KPbBiTeO₆ in P2₁ by an optimally tuned hybrid with spin-orbit coupling → calculated band-gap energy 3.0 eV
Ag₁₄ZnSn in Amm2 by r2SCAN meta-GGA → total magnetic moment per atom 0.0 Bohr magnetons per atom
VSbO₅ in P2₁/c by r²SCAN+U+rVV10 → G 80 GPa, tensile modulus 203 GPa
Ru₄Al₂Si in Pnma by r2SCAN meta-GGA → formation energy -0.6 eV per atom
Lu₂MgHfO₆ in P2₁/c by r2SCAN meta-GGA → static dielectric constant κ 22
La9Ta2PoO21 in P1 by r²SCANh → average volume per atom 15 Å3/atom
(100)-oriented La₃NBr₃ surface in I4₁32 by r²SCAN+rVV10 → work function 2.2 eV
Pd₂CuAg in Fm-3m by r2SCAN meta-GGA → formation energy 0.0 eV per atom
Cu3Ti4Te8 in P-3m1, (0001) surface by r2SCAN meta-GGA → work function 4.2 eV
(010)-oriented In₇GeCAs₇S₃₂ surface in P1 by r²SCAN+rVV10 → surface energy γ 0.4 J/m²
Pt₄Ag₄Ga in C2/m by revTPSS → average volume per atom 16 Å3/atom
α-ZrSi in Pnma by DFT (PBEsol) → total magnetic moment per atom 0.0 Bohr magnetons per atom
Ti2Al5Ge in P-4m2, (112) surface, slab: large by BEEF-vdW, on RPBE's structures → ΔE_ads of H* (DFT, BEEF-vdW) -0.43 eV, ΔE_ads of N* (DFT, BEEF-vdW) -1.62 eV, BEEF-vdW adsorption energy difference (H minus N) 1.19 eV
In₂Ti₅O₁₁ in P-1 by r²SCAN+U+rVV10 → total magnetic moment per atom 0.0 Bohr magnetons per atom
(111)-oriented Ag₂Ta₂O₇ surface in Fd-3m by r2SCAN meta-GGA → surface energy γ 0.8 J/m²
Cs₆TlPb₅Br₁₈ in P-1 by r²SCAN+rVV10 → total magnetic moment per atom 0.0 Bohr magnetons per atom